Σ3 (7 7 -11)/(-5 -5 13)[1-10] asymmetric tilt grain boundary in fcc Cu; PBEsol + Landauer transport (remark: the same calculation in r2SCAN missed its lab check; a lower structure may exist); area-specific resistance 0.113 fΩ m²; mean reflection coefficient for electrons arriving from the (7 7 -11) grain 10.7 %; mean reflection coefficient for electrons arriving from the (-5 -5 13) grain 12.0 %; Landauer conductance per unit area 1.000 ×10¹⁵ S/m²
Σ33 (554)[1-10] symmetric tilt grain boundary in bcc Ta; LAK + Landauer transport (remark: the same calculation in r2SCAN missed its lab check); area-specific resistance 0.709 fΩ m²; average probability of electron reflection 53.7 %; Landauer conductance per unit area 0.7568 ×10¹⁵ S/m²